compound	functional	r(Nb–N) for the bond formed in the first product [angstrom]	Mayer bond order (MBO) of the newly formed Nb–N bond in the first product	partial atomic charge (Hirshfeld) on Nb in product 1 [e]	newly formed H–Cl bond distance in product 2 [angstrom]	Mayer bond order of the second product's new hydrogen–chlorine bond
gas-phase reaction Nb(NH₂)₂Cl₃ + NH₃ → Nb(NH₂)₃Cl₂ + HCl	ωB97X-D3(BJ)	1.96	1.18	0.84	1.28	0.99